DFT results

At the r2SCAN + SOC level, BaSrMgAsP (Cmc2$_{1}$) shows a Seebeck coefficient at zero doping and T = 600 K of -435 uV/K and a Seebeck coefficient at zero doping and T = 900 K of -327 uV/K. At the HSE06 + SOC level, In$_{2}$Se$_{3}$ (indium(III) selenide) (Cc) shows a Seebeck coefficient at zero doping and T = 900 K of -597 uV/K. According to r2SCAN + SOC, Ba$_{2}$ZnBiP (P2$_{1}$/m) (remark: The undoped crystal's own electrons and holes change the coefficient by 10 μV/K or more up to 10¹⁸ per cm³ at 600 K and up to 10¹⁹ at 900 K, and the second set's often at heavier doping and lower temperature too. Those values hang on the gap, and on giving electrons and holes the same relaxation time. r2SCAN usually makes a gap too narrow. HSE06 gives these bands a gap of 0.64 eV) has an intrinsic Seebeck coefficient along the direction of highest electrical conductivity at 300 K of 564 uV/K, an intrinsic Seebeck coefficient along the direction of highest electrical conductivity at 600 K of 285 uV/K, an intrinsic Seebeck coefficient along the direction of highest electrical conductivity at 900 K of 188 uV/K, an intrinsic Seebeck coefficient along the second most conductive axis at 300 K of -192 uV/K, an intrinsic Seebeck coefficient along the second most conductive axis at 600 K of -101 uV/K and an intrinsic Seebeck coefficient along the second most conductive axis at 900 K of -66 uV/K. At the HSE06 + SOC level, NbSiSb (P4/nmm) shows a Seebeck coefficient at zero doping and T = 300 K of -9 uV/K, a Seebeck coefficient at zero doping and T = 600 K of -12 uV/K and a Seebeck coefficient at zero doping and T = 900 K of -13 uV/K. At the r2SCAN + SOC level, LaAlTe$_{2}$ (Pm) (remark: The undoped crystal's own electrons and holes change the coefficient by 10 μV/K or more up to 10¹⁸ per cm³ at 600 K and up to 10¹⁹ at 900 K, and the second set's often at heavier doping and lower temperature too. Those values hang on the gap, and on giving electrons and holes the same relaxation time. r2SCAN usually makes a gap too narrow. HSE06 gives these bands a gap of 0.56 eV) shows a Seebeck coefficient at zero doping and T = 300 K of 313 uV/K, a Seebeck coefficient at zero doping and T = 600 K of 152 uV/K and a Seebeck coefficient at zero doping and T = 900 K of 93 uV/K. At the HSE06 + SOC level, P (P-3m1) shows a S$_{a}$ (undoped, 600 K) of -747 uV/K, a S$_{a}$ (undoped, 900 K) of -548 uV/K, a Seebeck coefficient along c at zero doping and T = 600 K of 479 uV/K and a Seebeck coefficient along c at zero doping and T = 900 K of 350 uV/K. According to r2SCAN + SOC, K$_{2}$NaInAs$_{2}$ (Ibam) (remark: The undoped crystal's own electrons and holes change the coefficient by 10 μV/K or more up to 10¹⁸ per cm³ at 900 K, and the second set's often at heavier doping and lower temperature too. Those values hang on the gap, and on giving electrons and holes the same relaxation time. r2SCAN usually makes a gap too narrow. HSE06 gives these bands a gap of 1.37 eV) has a S$_{a}$ (undoped, 900 K) of -511 uV/K, an intrinsic Seebeck coefficient along the b axis at 900 K of -701 uV/K and a Seebeck coefficient along c at zero doping and T = 900 K of -578 uV/K. At the HSE06 + SOC level, SrBiO$_{3}$ (C2/m) shows a Seebeck coefficient at zero doping and T = 600 K of -296 uV/K and a Seebeck coefficient at zero doping and T = 900 K of -204 uV/K. According to r2SCAN + SOC, beta-cadmium uranate (remark: The holes are so heavy that they may hop rather than move in bands, which the calculation assumes) has a S$_{a}$ (undoped, 900 K) of 914 uV/K, an intrinsic Seebeck coefficient along the b axis at 900 K of 985 uV/K and a Seebeck coefficient along c at zero doping and T = 900 K of 357 uV/K. According to r2SCAN + SOC, ZrTe5 (Cm) (remark: The undoped crystal's own electrons and holes change the coefficient by 10 μV/K or more up to 10¹⁸ per cm³ at 300 K, up to 10¹⁹ at 600 K and up to 10²⁰ at 900 K, and the second set's often at heavier doping and lower temperature too. Those values hang on the gap, and on giving electrons and holes the same relaxation time. r2SCAN usually makes a gap too narrow. HSE06 gives these bands a gap of 0.29 eV) has an intrinsic Seebeck coefficient along the direction of highest electrical conductivity at 300 K of 61 uV/K, an intrinsic Seebeck coefficient along the direction of highest electrical conductivity at 600 K of 38 uV/K, an intrinsic Seebeck coefficient along the direction of highest electrical conductivity at 900 K of 18 uV/K, an intrinsic Seebeck coefficient along the second most conductive axis at 300 K of 46 uV/K, an intrinsic Seebeck coefficient along the second most conductive axis at 600 K of 2 uV/K and an intrinsic Seebeck coefficient along the second most conductive axis at 900 K of 2 uV/K. At the HSE06 + SOC level, ZrGeTe$_{3}$Se (Cmc2$_{1}$) shows a S$_{a}$ (undoped, 600 K) of -217 uV/K, a S$_{a}$ (undoped, 900 K) of -117 uV/K, an intrinsic Seebeck coefficient along the b axis at 600 K of 160 uV/K, an intrinsic Seebeck coefficient along the b axis at 900 K of 124 uV/K, a Seebeck coefficient along c at zero doping and T = 600 K of 120 uV/K and a Seebeck coefficient along c at zero doping and T = 900 K of 92 uV/K. According to HSE06 + SOC, Cd2Si2As3P (C2) has an intrinsic Seebeck coefficient along the direction of highest electrical conductivity at 900 K of -240 uV/K, an intrinsic Seebeck coefficient along the second most conductive axis at 900 K of -406 uV/K and a Seebeck coefficient α without doping (third most conductive axis, T = 900 K) of -317 uV/K. At the r2SCAN + SOC level, AgPSe3F6 (C2/m) shows a Seebeck coefficient at zero doping and T = 900 K of 189 uV/K. At the r2SCAN + SOC level, Ba2Ca3Bi4 (P21/c) (remark: The undoped crystal's own electrons and holes change the coefficient by 10 μV/K or more up to 10¹⁸ per cm³ at 300 K, up to 10¹⁹ at 600 K and up to 10²⁰ at 900 K, and the second set's often at heavier doping and lower temperature too. Those values hang on the gap, and on giving electrons and holes the same relaxation time. r2SCAN usually makes a gap too narrow. HSE06 gives these bands a gap of 0.31 eV) shows a Seebeck coefficient at zero doping and T = 300 K of 208 uV/K, a Seebeck coefficient at zero doping and T = 600 K of 156 uV/K and a Seebeck coefficient at zero doping and T = 900 K of 112 uV/K. According to HSE06 + SOC, ZnIn$_{2}$Te$_{4}$ (zinc indium telluride) (P$\bar{4}$2m) has a S$_{a}$ (undoped, 600 K) of -456 uV/K, a S$_{a}$ (undoped, 900 K) of -366 uV/K, a Seebeck coefficient along c at zero doping and T = 600 K of -648 uV/K and a Seebeck coefficient along c at zero doping and T = 900 K of -437 uV/K. At the HSE06 + SOC level, WMo$_{2}$Se$_{6}$ (P3m1) shows a S$_{a}$ (undoped, 900 K) of 99 uV/K. At the r2SCAN + SOC level, Hf$_{3}$PN$_{6}$ (Cmc2$_{1}$) (remark: The undoped crystal's own electrons and holes change the coefficient by 10 μV/K or more up to 10²¹ per cm³ at 300 K, up to 10²¹ at 600 K and up to 10²¹ at 900 K, and the second set's often at heavier doping and lower temperature too. Those values, of which some even have their sign reversed, hang on the overlap, and on giving electrons and holes the same relaxation time. r2SCAN can close a real gap. HSE06 gives these bands no gap) shows a Seebeck coefficient along c at zero doping and T = 300 K of -2 uV/K, a Seebeck coefficient along c at zero doping and T = 600 K of -5 uV/K and a Seebeck coefficient along c at zero doping and T = 900 K of -7 uV/K. At the r2SCAN + SOC level, Cu$_{2}$Al$_{2}$Te$_{3}$Se (C2) shows an intrinsic Seebeck coefficient along the direction of highest electrical conductivity at 900 K of -418 uV/K, an intrinsic Seebeck coefficient along the second most conductive axis at 900 K of -446 uV/K and a Seebeck coefficient α without doping (third most conductive axis, T = 900 K) of -329 uV/K. According to HSE06 + SOC, RuSbS (P2$_{1}$/c) has a Seebeck coefficient at zero doping and T = 900 K of 411 uV/K. According to r2SCAN + SOC, GaSe2 (P-1) (remark: The undoped crystal's own electrons and holes change the coefficient by 10 μV/K or more up to 10¹⁸ per cm³ at 600 K and up to 10¹⁹ at 900 K, and the second set's often at heavier doping and lower temperature too. Those values, of which some even have their sign reversed, hang on the gap, and on giving electrons and holes the same relaxation time. r2SCAN usually makes a gap too narrow. HSE06 gives these bands a gap of 1.34 eV) has a Seebeck coefficient at zero doping and T = 600 K of -491 uV/K and a Seebeck coefficient at zero doping and T = 900 K of -360 uV/K. At the r2SCAN + SOC level, CdGaSbS (R3m) (remark: The undoped crystal's own electrons and holes change the coefficient by 10 μV/K or more up to 10¹⁸ per cm³ at 600 K and up to 10¹⁹ at 900 K, and the second set's often at heavier doping and lower temperature too. Those values hang on the gap, and on giving electrons and holes the same relaxation time. r2SCAN usually makes a gap too narrow. HSE06 gives these bands a gap of 0.68 eV) shows a S$_{a}$ (undoped, 300 K) of 140 uV/K, a S$_{a}$ (undoped, 600 K) of 81 uV/K, a S$_{a}$ (undoped, 900 K) of 57 uV/K, a Seebeck coefficient along c at zero doping and T = 300 K of -694 uV/K, a Seebeck coefficient along c at zero doping and T = 600 K of -427 uV/K and a Seebeck coefficient along c at zero doping and T = 900 K of -336 uV/K. At the HSE06 + SOC level, AgIn$_{2}$SbTe$_{2}$ (I$\bar{4}$m2) shows a Seebeck coefficient at zero doping and T = 300 K of -374 uV/K, a Seebeck coefficient at zero doping and T = 600 K of -190 uV/K and a Seebeck coefficient at zero doping and T = 900 K of -132 uV/K. According to r2SCAN + SOC, Sr3Si2As4 (C2/c) (remark: The undoped crystal's own electrons and holes change the coefficient by 10 μV/K or more up to 10¹⁸ per cm³ at 900 K, and the second set's often at heavier doping and lower temperature too. Those values hang on the gap, and on giving electrons and holes the same relaxation time. r2SCAN usually makes a gap too narrow. HSE06 gives these bands a gap of 1.47 eV) has an intrinsic Seebeck coefficient along the direction of highest electrical conductivity at 600 K of -952 uV/K, an intrinsic Seebeck coefficient along the direction of highest electrical conductivity at 900 K of -670 uV/K, an intrinsic Seebeck coefficient along the second most conductive axis at 600 K of -368 uV/K, an intrinsic Seebeck coefficient along the second most conductive axis at 900 K of -390 uV/K, a Seebeck coefficient α without doping (third most conductive axis, T = 600 K) of 368 uV/K and a Seebeck coefficient α without doping (third most conductive axis, T = 900 K) of 52 uV/K. At the r2SCAN + SOC level, ErHCl (R$\bar{3}$m) (remark: The undoped crystal's own electrons and holes change the coefficient by 10 μV/K or more up to 10²⁰ per cm³ at 300 K, up to 10²⁰ at 600 K and up to 10²¹ at 900 K, and the second set's often at heavier doping and lower temperature too. Those values, of which some even have their sign reversed, hang on the overlap, and on giving electrons and holes the same relaxation time. r2SCAN can close a real gap. In the DFT code and without spin-orbit coupling, HSE06 gives these bands no gap) shows a S$_{a}$ (undoped, 300 K) of -23 uV/K, a S$_{a}$ (undoped, 600 K) of -32 uV/K, a S$_{a}$ (undoped, 900 K) of -35 uV/K, a Seebeck coefficient along c at zero doping and T = 300 K of -39 uV/K, a Seebeck coefficient along c at zero doping and T = 600 K of -76 uV/K and a Seebeck coefficient along c at zero doping and T = 900 K of -98 uV/K.